LaHfIr2 [P4/mmm]
functional: HISS
electronic DOS in a window of about ±0.2 eV centered on the Fermi energy: 0.633 states/eV per atom
Fermi velocity averaged over the Fermi surface: 4.624 10⁵ m/s
Voigt–Reuss–Hill shear modulus: 71.88 GPa
polycrystalline Young's modulus (Hill): 187.5 GPa
elastic stiffness c11: 268.3 GPa
elastic stiffness c12: 80.25 GPa

LaInSc2Te2 [P4mm]
functional: LDA
volume per atom: 26.2 Å^3/atom

Rb4AgH5 [R-3m], on the lattice of Rb4KH5
functional: PBEsol
remark: without LO-TO splitting
top zone-centre optical mode: 689 cm-1

ordered Sn0.1Ge0.3Si0.6 [I-4m2, no. 119]
functional: PBEsol
ΘD (elastic): 437.1 K

MoPt3Cu2 [P4/mmm, no. 123]
functional: PBEsol
bulk modulus K: 244 GPa

CsNa2As [R-3m, no. 166]
functional: MS-PBEl
theoretical direct gap Eg,dir: 0.448 eV

Ge5SSeTe3 [Cm, no. 8], biaxially strained by +2% in the (001) plane
functional: PBEsol
strain energy: 4.267 meV atom⁻¹
half-trace of the in-plane stress tensor (compression negative): 1.400 GPa

K2MnCl4Br2 [I4/mmm]
functional: r2SCAN+rVV10
net spin moment: 0.33 μB per atom

Sn3Ge2SiN8 [R3m, no. 160]
functional: r2SCAN
frequency of the lowest Γ-point optical mode (negative values denote imaginary frequencies): 94.52 cm-1
κl,avg (300 K): 19.04 W/m·K
κ_lat ⊥ c at 300 K: 17.58 W/m·K
c-axis phonon thermal conductivity κph at T = 300 K: 21.95 W/m·K
lattice thermal conductivity (κxx + κyy + κzz)/3 at 300 K with one isotope per element: 19.74 W/m·K

SrIrRhS6 [P312, no. 149]
functional: MACE-MPA-0 (machine-learned potential)
frequency of the lowest Γ-point optical mode (negative values denote imaginary frequencies): -42.56 cm-1

InBi [I4/m]
functional: HSE06
electronic DOS in a window of about ±0.2 eV centered on the Fermi energy: 0.454 states/eV per atom

BaSrMo2O8 [Pm, no. 6]
functional: PBEsol
volume per atom: 16.0 Å^3/atom